r2SCAN+rVV10 gives TiSi2(111) (Fddd) covered by Nb3B4(001) a work of separation W_sep of 3.79 J m⁻², a d_min (film–substrate) of 2.09 angstrom and a Φ(Nb3B4) − Φ(TiSi2) of -0.41 eV.
r2SCAN+rVV10 gives Si-ended X1 oxyorthosilicate-structured La2SiO5(010) with a Co(0001) overlayer (remark: this method failed a lab check: a work of adhesion's change between two substrates) a work of separation W_sep of 1.02 J m⁻², a Wad (capped at 2γ_metal) of 1.02 J m⁻² and a contact angle of 127 deg.
r2SCAN+rVV10 gives Al2O3(100) (β-gallia type) with a CoAl(110) overlayer (remark: this method failed a lab check: a work of adhesion's change between two substrates) a work of separation W_sep of 0.47 J m⁻², a Wad (capped at 2γ_metal) of 0.47 J m⁻² and a contact angle of 145 deg.
r2SCAN+rVV10 gives Fm-3m LiCl(100) on Fd-3m Ge(100) a work of separation W_sep of 0.23 J m⁻², a d_min (film–substrate) of 2.85 angstrom and an interface dipole potential step ΔV of -0.25 eV.
r2SCAN+rVV10 predicts that hexagonal Si3N4(10-10) covered by CrSBr(001) has a work of separation W_sep of 0.42 J m⁻², a d_min (film–substrate) of 2.39 angstrom and an interface dipole potential step ΔV of -0.26 eV.
r2SCAN+rVV10 gives P-62m Pd2Si(11-21) on I4122 CdAs2(110) (remark: this method failed a lab check: work of separation) a work of separation W_sep of 1.22 J m⁻².
r2SCAN+rVV10 gives NdSe2(100) covered by δ-NbN(100) (remark: this method failed a lab check: work of separation) a work of separation W_sep of 0.98 J m⁻².
r2SCAN+rVV10 predicts that Ti2AlC(0001) covered by CoSn(0001) has a work of separation W_sep of 4.98 J m⁻², a d_min (film–substrate) of 2.33 angstrom and a Φ(CoSn) − Φ(Ti2AlC) of -0.07 eV.
r2SCAN+rVV10 gives lithium niobate-structured LiNbO3(11−20) with an Ir(001) overlayer (remark: this method failed a lab check: a work of adhesion's change between two substrates) a work of separation W_sep of 1.62 J m⁻², a Wad (capped at 2γ_metal) of 1.62 J m⁻² and a contact angle of 123 deg.
r2SCAN+rVV10 predicts that I-42d CuInS2(110) on Pbam Bi2Al4O9(010) has a work of separation W_sep of 0.42 J m⁻², a d_min (film–substrate) of 2.11 angstrom and an interface dipole potential step ΔV of 1.32 eV.
r2SCAN+rVV10 predicts that LaOF(001) covered by PaIr3(100) (remark: this method failed a lab check: work of separation) has a work of separation W_sep of 2.10 J m⁻².
r2SCAN+rVV10 gives SrAg5(0001) covered by AlB2-type YSi2(10-10) a work of separation W_sep of 2.03 J m⁻², a d_min (film–substrate) of 2.47 angstrom and a Φ(YSi2) − Φ(SrAg5) of 0.50 eV.
r2SCAN+rVV10 predicts that LaGa2(10-12) covered by VN(100) has a work of separation W_sep of 1.46 J m⁻², a d_min (film–substrate) of 2.35 angstrom and a Φ(VN) − Φ(LaGa2) of 1.13 eV.
r2SCAN+rVV10 gives As2Te3(100) covered by YB4(110) (remark: this method failed a lab check: work of separation) a work of separation W_sep of 2.02 J m⁻².
r2SCAN+rVV10 gives ThNI (2L) an ideal work of separation of 0.275 J m⁻², a shear stiffness of 17.7 GPa/nm and an interlayer distance between facing atomic planes of 3.062 angstrom.
r2SCAN+rVV10 gives CaGe2O5(100) covered by ScGe(010) (remark: this method failed a lab check: work of separation) a work of separation W_sep of 2.09 J m⁻².
r2SCAN+rVV10 gives cubic CdSe(110) covered by ScTaO4(110) a work of separation W_sep of 0.43 J m⁻², a d_min (film–substrate) of 2.26 angstrom and an interface dipole potential step ΔV of -0.34 eV.
r2SCAN+rVV10 predicts that Fm-3m Rh(110) on Cmcm InPO4(112) (remark: this method failed a lab check: work of separation) has a work of separation W_sep of 1.53 J m⁻².
r2SCAN+rVV10 predicts that Ag2ZnSiS4(010) covered by WS2(0001) has a work of separation W_sep of 0.28 J m⁻², a d_min (film–substrate) of 2.76 angstrom and an interface dipole potential step ΔV of -0.29 eV.
r2SCAN+rVV10 gives Li3N(11-20) covered by Ag3Sn(100) (remark: this method failed a lab check: work of separation) a work of separation W_sep of 1.27 J m⁻².
r2SCAN+rVV10 predicts that Cr(100) covered by Ti3SiC2(10-12) has a work of separation W_sep of 3.41 J m⁻², a d_min (film–substrate) of 2.01 angstrom and a Φ(Ti3SiC2) − Φ(Cr) of 0.89 eV.
r2SCAN+rVV10 predicts that Hf2Si(101) covered by CrSb(10-11) has a work of separation W_sep of 2.71 J m⁻², a d_min (film–substrate) of 2.37 angstrom and a Φ(CrSb) − Φ(Hf2Si) of 0.14 eV.
r2SCAN+rVV10 predicts that F-43m CdTe(110) on Fm-3m Rb2Se(110) has a work of separation W_sep of 0.48 J m⁻², a d_min (film–substrate) of 2.62 angstrom and an interface dipole potential step ΔV of 2.00 eV.
r2SCAN+rVV10 predicts that GaP(110) covered by Y6WO12(01-12) has a work of separation W_sep of 1.21 J m⁻², a d_min (film–substrate) of 1.90 angstrom and an interface dipole potential step ΔV of -1.91 eV.
r2SCAN+rVV10 predicts that Mo(110) on TiC(001) (rock salt structure) has a work of separation W_sep of 3.89 J m⁻², a Wad (capped at 2γ_metal) of 3.89 J m⁻², a contact angle of 81 deg and an interface spacing of 1.54 angstrom.
r2SCAN+rVV10 gives BaAgSb(0001) covered by Al5C3N(0001) a work of separation W_sep of 0.41 J m⁻², a d_min (film–substrate) of 3.05 angstrom and an interface dipole potential step ΔV of 0.96 eV.
r2SCAN+rVV10 gives Pt(111) on Ta3N5(011) (pseudobrookite structure) (remark: this method failed its lab check) a work of separation W_sep of 1.79 J m⁻², a Wad (capped at 2γ_metal) of 1.79 J m⁻² and a contact angle of 98 deg.
r2SCAN+rVV10 gives In6S7(001) covered by Sc5Ge3(10-11) (remark: this method failed a lab check: work of separation) a work of separation W_sep of 2.59 J m⁻².
r2SCAN+rVV10 predicts that P-6m2 MoP(10-11) on Pnma GdGaO3(100) (remark: this method failed a lab check: work of separation) has a work of separation W_sep of 1.55 J m⁻².
r2SCAN+rVV10 predicts that MnP-structured NiSi(210) with a Na(110) overlayer has a work of separation W_sep of 1.66 J m⁻², a Wad (capped at 2γ_metal) of 0.53 J m⁻², a contact angle of 0 deg and an interface spacing of 1.73 angstrom.
r2SCAN+rVV10 gives SrTiO3(110) covered by Nb2B3(010) (remark: this method failed a lab check: work of separation) a work of separation W_sep of 2.31 J m⁻².
r2SCAN+rVV10 predicts that PdS(110) covered by TiO2(110) (P4_2/mnm) has a work of separation W_sep of 0.36 J m⁻², a d_min (film–substrate) of 1.63 angstrom and an interface dipole potential step ΔV of -0.93 eV.